## tetragonal Ta4N3 (I4/mmm, no. 139), Cr_i migration, ordered-vacancy NaCl-type structure
optB86b-vdW on r2SCAN geometries results
remark: not checked against measurements; a lower path may be missing
migration energy for three-dimensional diffusion: 2.46 eV
dissolution energy of Cr at the rate-limiting saddle point (reference: bulk chromium): 8.16 eV

## CdTe, O_i migration, path: the lowest for long-range travel, charge 0
DFT (r2SCAN) results
remark: not checked against measurements
Em: 0.92 eV

## diffusion of the pair of substitutional Ti and a vacancy on Si sites along the (011) twin boundary in MnP-type NiSi
DFT (r2SCAN) results
remark: not checked against measurements
migration energy along [100]: 1.59 eV
migration energy along [01-1]: 1.59 eV
migration barrier along the easiest direction, referenced to bulk: 0.43 eV
migration barrier in the easiest direction minus the bulk's, plus the segregation energy: 0.07 eV

## diffusion of the Ti vacancy along the Σ3 (111)[1-10] symmetric tilt grain boundary in rock-salt TiN
DFT (r2SCAN) results
remark: not checked against measurements
migration energy along [1-10]: 3.26 eV
migration energy along [11-2]: 3.26 eV
migration barrier along the easiest direction, referenced to bulk: -0.61 eV
migration barrier in the easiest direction minus the bulk's, plus the segregation energy: -0.50 eV

## Mo3Si (Pm-3n), Cr migration by the interstitial mechanism
optB86b-vdW on r2SCAN geometries results
remark: not checked against measurements
migration energy for three-dimensional diffusion: 0.83 eV
dissolution energy of Cr at the rate-limiting saddle point (reference: bulk chromium): 6.40 eV

## vacancy-mediated diffusion of substitutional Ru paired with a vacancy on the Al sublattice along the Σ3 (112)[1-10] symmetric tilt boundary of CsCl-type IrAl
RPBE results
remark: not checked against measurements; the defect's lowest form includes an antisite, and might come apart; a path might leave an antisite behind; not relaxed in its magnetic state
migration energy along [1-10]: 2.26 eV

## diffusion of the pair of substitutional S and a vacancy on Si sites along the coincidence interface of C54 TiSi2(001) with N-terminated wurtzite AlN(000-1), 4:9 surface cell match, 0.1° rotation, AlN strained by 2.5% and 1.9%, a < b < c setting
RPBE results
remark: the same calculation in r2SCAN missed its lab check; an idealized interface
migration energy along [110]: 1.96 eV
in-plane diffusion barrier ⊥ [110]: 1.96 eV
migration barrier along the easiest direction, referenced to bulk: 1.08 eV
migration barrier in the easiest direction minus the bulk's, plus the segregation energy: -0.80 eV

## WC-type TaN, diffusion of tantalum-site tin via tantalum vacancies, path: the lowest for long-range travel
RPBE results
remark: not checked against measurements
Em: 3.95 eV

## vacancy-mediated diffusion of substitutional S paired with a vacancy on the Rh sublattice along the Σ3 (112)[1-10] symmetric tilt boundary of CsCl-type RhAl
RPBE results
remark: not checked against measurements
migration energy along [1-10]: 3.32 eV

## InP, Sn_i migration, path: the lowest for long-range travel, charge 0
DFT (r2SCAN) results
Em: 0.84 eV

## NbC (Fm-3m), Au migration by the vacancy mechanism, on C's site, paired with a vacancy of C
DFT (r2SCAN) results
remark: not checked against measurements; activation energies built on it missed their lab check
migration energy for three-dimensional diffusion: 3.38 eV
energy of the highest solute–vacancy exchange transition state above the lowest-energy solute–vacancy pair: 3.08 eV

## θ-Al2O3 (C2/m, no. 12), Si_i migration, path: the lowest for long-range travel along one line, charge 0
DFT (r2SCAN) results
remark: not checked against measurements
Em: 0.33 eV
migration volume ΔVm = ∂Em/∂P: -1.2 Å^3
strain derivative of the migration barrier for biaxial strain in the (001) plane (tensile positive): 35 meV/%
strain derivative of the migration barrier for uniaxial stress along [100] (tensile strain positive): -12 meV/%

## diffusion of the interstitial O along the coincidence interface of NiAl(110) with O-terminated α-quartz SiO2(0001), 15:8 surface unit cells, twist angle 30°, in-plane strain in SiO2 of 2.9% and 0.8%
RPBE results
remark: the same calculation in r2SCAN missed its lab check; an idealized interface; some host atoms leave their sites in the lowest form
migration energy along [001]: 2.03 eV
migration energy along [1-10]: 2.03 eV
migration barrier along the easiest direction, referenced to bulk: 1.94 eV
migration barrier in the easiest direction minus the bulk's, plus the segregation energy: -1.13 eV

## wurtzite BeO (P63mc), Pd migration by the interstitial mechanism, path: the lowest for long-range travel within one plane, charge 0
hybrid DFT (HSE06) results
remark: not checked against measurements
Em: 0.58 eV
migration volume ΔVm = ∂Em/∂P: 1.5 Å^3
strain derivative of the migration barrier for biaxial strain in the (001) plane (tensile positive): -22 meV/%
minimum strain derivative of the migration barrier over orientations, uniaxial stress along [100] (tensile strain positive): -47 meV/%
maximum strain derivative of the migration barrier over orientations, uniaxial stress along [100] (tensile strain positive): 51 meV/%

## Nb4N3 (I4/mmm), Si migration by the vacancy mechanism, on Nb's site, paired with a vacancy of Nb
PBEsol on r2SCAN geometries results
remark: not checked against measurements; activation energies built on it missed their lab check
barrier to migration parallel to the (001) plane: 3.96 eV
upper bound on the migration barrier for three-dimensional diffusion: 4.18 eV
energy of the highest solute–vacancy exchange transition state above the lowest-energy solute–vacancy pair: 2.18 eV

## tetragonal NbAl3 (I4/mmm, no. 139), vacancy-assisted scandium migration, Al-site substitutional–vacancy pair, vacancy also on the Al site
DFT (r2SCAN) results
remark: not checked against measurements; activation energies built on it missed their lab check
barrier to migration parallel to the (001) plane: 1.36 eV
upper bound on the migration barrier for three-dimensional diffusion: 1.82 eV
energy of the highest solute–vacancy exchange transition state above the lowest-energy solute–vacancy pair: 0.34 eV

## cubic Mo (Im-3m, no. 229), vacancy-assisted beryllium migration, Mo-site substitutional–vacancy pair, vacancy also on the Mo site
PBEsol on r2SCAN geometries results
remark: not checked against measurements
migration energy for three-dimensional diffusion: 1.14 eV
energy of the highest solute–vacancy exchange transition state above the lowest-energy solute–vacancy pair: 0.44 eV
solute–vacancy binding energy (positive = attractive): -0.09 eV

## cubic Al (Fm-3m, no. 225), vacancy-assisted rhodium migration, Al-site substitutional–vacancy pair, vacancy also on the Al site
DFT (r2SCAN) results
remark: not checked against measurements
migration energy for three-dimensional diffusion: 1.55 eV
energy of the highest solute–vacancy exchange transition state above the lowest-energy solute–vacancy pair: 1.55 eV
solute–vacancy binding energy (positive = attractive): 0.02 eV

## hexagonal MoP (P-6m2, no. 187), Zn_i migration
optB86b-vdW on r2SCAN geometries results
remark: not checked against measurements
migration energy for three-dimensional diffusion: 1.55 eV
dissolution energy of Zn at the rate-limiting saddle point (reference: bulk zinc): 6.09 eV

## orthorhombic Mo2C (Pbcn, no. 60), Fe_i migration, b > c > a
PBEsol on r2SCAN geometries results
remark: not checked against measurements
barrier to migration parallel to the (010) plane: 0.83 eV
migration energy for three-dimensional diffusion: 1.16 eV
dissolution energy of Fe at the rate-limiting saddle point (reference: bulk iron): 4.44 eV

## diffusion of the pair of substitutional Mo and a vacancy on Ti sites in bulk C54 TiSi2
DFT (r2SCAN) results
remark: not checked against measurements
migration energy barrier: 5.25 eV

## hexagonal Zr (P63/mmc, no. 194), vacancy-assisted bismuth migration, Zr-site substitutional–vacancy pair, vacancy also on the Zr site
RPBE on r2SCAN geometries results
remark: not checked against measurements
barrier to migration parallel to the (001) plane: 0.70 eV
upper bound on the migration barrier for three-dimensional diffusion: 0.83 eV
energy of the highest solute–vacancy exchange transition state above the lowest-energy solute–vacancy pair: 0.66 eV
solute–vacancy binding energy (positive = attractive): 0.27 eV

## GaP, diffusion of phosphorus-site arsenic via phosphorus vacancies, path: the lowest for long-range travel, charge +1
DFT (PBEsol) results
remark: not checked against measurements
Em: 2.52 eV
migration volume ΔVm = ∂Em/∂P: 4.7 Å^3
minimum ∂Em/∂ε_biax over orientations, (001) plane, tensile strain positive: -144 meV/%
strain derivative of the migration barrier for biaxial strain in the (001) plane (tensile positive), maximum over orientations: 195 meV/%
minimum strain derivative of the migration barrier over orientations, uniaxial stress along [110] (tensile strain positive): -101 meV/%
maximum strain derivative of the migration barrier over orientations, uniaxial stress along [110] (tensile strain positive): 119 meV/%

## hexagonal Pd2Si (P-62m, no. 189), Sn_i migration
PBEsol on r2SCAN geometries results
remark: not checked against measurements; a lower, disordered structure isn't counted
migration energy along [001]: 2.93 eV
migration energy for three-dimensional diffusion: 3.11 eV
dissolution energy of Sn at the rate-limiting saddle point (reference: bulk tin): 3.66 eV